{"compound": "Hf2Sc2Li2N5", "space_group": "P-3m1, trigonal", "method": "r2SCAN", "average volume per atom [A^3/atom]": 10.7}
{"compound": "BiTlCs2Se3", "space_group": "P2_13, cubic", "method": "r2SCAN+rVV10", "average volume per atom [A^3/atom]": 37.5}
{"compound": "RuMg2H6", "space_group": "Fm-3m, cubic", "method": "r2SCAN+rVV10", "average volume per atom [A^3/atom]": 7.9}
{"compound": "Y2Sn2Se5", "space_group": "P-3m1", "method": "r2SCAN+rVV10", "average volume per atom [A^3/atom]": 27.9}